First-principles data

With HSE06 on r²SCAN geometries, we obtain for a Zn atom (bonded to 5 O; 1.96 Å from the defect) at an O vacancy (charge +2; the missing O was bonded to 2 In, 1 Ga and 1 Zn; nearest metals Zn at 2.0 Å, In at 2.4 Å, Ga at 2.6 Å, In at 2.8 Å and Zn at 3.2 Å) in amorphous InGaZnO4 (cooled at 3 K/ps) (remark: such values missed their lab check; a learned potential made the glass) a quadrupole coupling C_Q of ⁶⁷Zn of 24.9 MHz.

Calculations on a Zn atom (bonded to 4 O at 1.89 to 2.05 Å) in amorphous InZnO_x (In/Zn = 1/3) (defect-free, quenched sample 4) with r²SCAN (remark: such values missed their lab check; a learned potential made the glass) yield a quadrupole coupling C_Q of ⁶⁷Zn of 23.7 MHz and a field-gradient asymmetry η of 0.31.

With r²SCAN, we obtain for a Zn atom (bonded to 4 O; 3.19 Å from the defect) at interstitial H (charge -1; as H on metal; nearest metals Zn at 1.6 Å, Zn at 1.7 Å, Zn at 2.7 Å, Zn at 2.7 Å and Zn at 2.8 Å) in amorphous InZnO_x (In/Zn = 1/5) (remark: such values missed their lab check; a learned potential made the glass; usually not the lowest form at this charge) a quadrupole coupling C_Q of ⁶⁷Zn of 17.9 MHz and a field-gradient asymmetry η of 0.65.

With HSE06 on r²SCAN geometries, we obtain for a Zn atom (bonded to 4 O; 2.86 Å from the defect) at interstitial H (charge +1; as a hydroxyl; nearest metals Ga at 2.7 Å, In at 2.8 Å, In at 2.8 Å, In at 2.8 Å and Zn at 2.9 Å) in amorphous phase of In-Ga-Zn-O with 3:1:2 cation stoichiometry (remark: such values missed their lab check; a learned potential made the glass; includes a lasting rearrangement of the glass) a quadrupole coupling C_Q of ⁶⁷Zn of 41.7 MHz.

With LAK on r²SCAN geometries, we obtain for a Zn atom (bonded to 4 O; to 5 O without the defect; 2.66 Å from the defect) at an O vacancy (charge +2; the missing O was bonded to 2 In and 2 Zn; nearest metals Zn at 2.2 Å, Zn at 2.7 Å, In at 2.9 Å, Ga at 3.1 Å and Ga at 3.1 Å) in amorphous phase of In-Ga-Zn-O with 3:1:1 cation stoichiometry (remark: such values missed their lab check; a learned potential made the glass) a quadrupole coupling C_Q of ⁶⁷Zn of 11.3 MHz.

Calculations on a Zn atom (bonded to 4 O; 3.35 Å from the defect) at an O vacancy holding one H (charge +1; as H on metal; the missing O was bonded to 1 In and 2 Zn; nearest metals Zn at 1.8 Å, Zn at 1.9 Å, In at 2.8 Å, Zn at 2.8 Å and Zn at 3.3 Å) in amorphous phase of In-Ga-Zn-O with 1:1:2 cation stoichiometry with r²SCAN (remark: such values missed their lab check; a learned potential made the glass; the sign means little, as η is near 1) yield a quadrupole coupling C_Q of ⁶⁷Zn of 13.4 MHz and a field-gradient asymmetry η of 0.91.

Calculations on a Zn atom (bonded to 4 O at 1.94 to 2.03 Å) in amorphous phase of In-Ga-Zn-O with 1:1:4 cation stoichiometry (defect-free, quenched sample 3) with r²SCAN with semicore states (remark: such values missed their lab check; a learned potential made the glass) yield a quadrupole coupling C_Q of ⁶⁷Zn of -16.0 MHz.